Simulation summary

According to PBEsol ΔSCF on r2SCAN+rVV10 geometries, a surface Ga atom (bonded to 3 O, and to Cl of the adsorbate; 0.2 Å below the adsorbate-free surface's top heavy atom) beside reacted HCl (split into Cl (on Ga) and H (on O)) on bare β-Ga2O3(010) (coverage 0.73 per nm²) (remark: its lab check passed, but had no case like this; the surface is metastable, as it has a lower form; other products may be lower) has a Ga 2p3/2 relative binding energy (substrate line set to zero) of 0.04 eV.